First-principles data

Ti2Bi in I4/mmm, #139, (100) surface plane, 8.1 Å thick layer by BEEF-vdW (remark: doubtful: the cells may differ in a second way, such as a distortion that only some of them made, so their differences needn't come from the stated change) -> vacuum work function 4.19 eV
MgPd3Cu2, slab cut parallel to the (10-10) plane, film thickness ~7 Å, {211}-oriented with respect to the parent cubic axes by mBEEF (remark: doubtful) -> vacuum work function 4.66 eV
TaWS2Se2, neutral selenium vacancy defect (next to 1 Ta and 2 W) in a sheet, simulation box of 36 atoms by DFT-r2SCAN (remark: doubtful) -> vacuum work function 5.66 eV
Zr5TiC6 in C2/m, (100) surface, 13.8 Å film by DFT-PBEsol -> vacuum work function 4.04 eV
Sr2Cu in I4/mcm, #140, (100) surface plane, 11.4 Å thick layer by r2SCAN+D4+SOC (remark: doubtful: the cells may differ in a second way, such as a distortion that only some of them made, so their differences needn't come from the stated change) -> vacuum work function 2.45 eV
TiWN2 in P3m1, #156, (11-20) surface plane, 4.6 Å thick layer by DFT-r2SCAN -> vacuum work function 3.52 eV
ZrInAl2 in I-4m2, #119, (100) surface plane, 4.0 Å thick layer by DFT-PBEsol -> vacuum work function 4.10 eV
ZrTa2WC4, slab cut parallel to the (11-20) plane, with a thickness of about 8 Å by DFT-PBEsol -> vacuum work function 3.96 eV
NiIn6Bi2 in P-62m, #189, (10-10) surface plane, 20.6 Å thick layer by DFT-HSE06 -> vacuum work function 4.14 eV
Ti2Co3Si in P63/mmc, (10-10) surface, 12.4 Å film by HISS (remark: doubtful: the run may have ended in a false, metastable or unconverged electronic or spin state) -> vacuum work function 4.34 eV
ZrAg5 in C2/m, #12, (110) surface plane, 11.0 Å thick layer by r2SCAN+SOC -> vacuum work function 4.14 eV
ZrNbSe4 in P2/m, #10, ultrathin sheet, 1-layer-thick film by rVV10 (remark: doubtful) -> vacuum work function 5.19 eV
RhCu5 in R32, #155, (10-10) surface plane, 6.4 Å thick layer by HSE12 -> vacuum work function 4.34 eV
TiVGe in P4/nmm, #129, (001) surface plane, 7.0 Å thick layer by r2SCAN+SOC -> vacuum work function 3.33 eV
TaMo2S6, neutral molybdenum vacancy defect (site 1 of 2) in a sheet, simulation box of 27 atoms by HISS -> vacuum work function 6.38 eV
CaIn2Ir4Sn4, slab cut parallel to the (001) plane, ~14 Å thick, indexed on the ordered crystal's axes, outermost Sn replaced by Ge by HSE12 -> vacuum work function 5.00 eV
ZnInGa, slab cut parallel to the (001) plane, ~12 Å thick, indexed on the ordered crystal's axes, outermost Ga replaced by Pb by DFT-PBEsol -> vacuum work function 3.86 eV
Ta2MoN3 in Pmc2_1, #26, (110) surface plane, 8.2 Å thick layer by DFT-HSE06 -> vacuum work function 3.75 eV
LuCuAl in P-62m, #189, (10-10) surface plane, 12.1 Å thick layer by r2SCAN+SOC -> vacuum work function 3.44 eV
ScCoTiSi2 in C2/m, #12, (010) surface plane, 5.8 Å thick layer by r2SCAN+rVV10 -> vacuum work function 4.20 eV
aluminum, slab cut parallel to the (10-11) plane, ca. 11 Å thick, outermost aluminum exchanged for copper by WC -> vacuum work function 4.19 eV
TiPo in P6_3/mmc, #194, (11-20) surface plane, 5.6 Å thick layer by DFT-HSE06 -> vacuum work function 3.86 eV
CeNi2Ge2 in I4/mmm, (100) surface, 4.1 Å film by PBEsol+SOC -> vacuum work function 4.12 eV
Ca2Ir2Ga in Immm, #71, (100) surface plane, 4.0 Å thick layer by DFT (LDA) -> vacuum work function 3.63 eV
dititanium carbide in Pnma, #62, (100) surface plane, 5.0 Å thick layer by DFT-PBEsol -> vacuum work function 2.92 eV
Zr3Ta2C5, slab cut parallel to the (100) plane, film thickness ~14 Å, {211}-oriented with respect to the parent cubic axes, Al in place of the outermost Ta by DFT-PBEsol -> vacuum work function 5.10 eV
Co3Pd3Ni in R3m, #160, (11-20) surface plane, 6.5 Å thick layer by vdW-DF2 -> vacuum work function 4.58 eV
Ge3Si2C in P3m1, #156, (11-20) surface plane, 7.3 Å thick layer by DFT-PBEsol -> vacuum work function 4.61 eV
TaNb2W8 in C2/m, #12, (001) surface plane, 13.7 Å thick layer by DFT-r2SCAN -> vacuum work function 3.85 eV
Y6SiTe3S2 in C2/m, (100) surface, 10.0 Å film by DFT-PBEsol -> vacuum work function 2.72 eV
Zr4NbC4, (001) film, about 9 Å thick (on the ordered crystal's own axes) by DFT-r2SCAN -> vacuum work function 3.41 eV
MoAlSb, (100) film, about 9 Å thick, with Tl for the outermost Al by vdW-DF3-opt1 -> vacuum work function 4.26 eV